DFT results

At the r2SCAN+SOC level, Sr2TiGaN in P4/mmm, no. 123 shows a calculated band-gap energy of 0.00 eV.
According to r2SCAN+rVV10, SnGe2SeTe2 in P3m1, no. 156 has a unit cell dimension a of 4.182 Å, a cell parameter along the c axis of 10.86 Å, a theoretical density of 6.038 g cm⁻³ and a mean nearest-neighbour distance of 2.819 Å.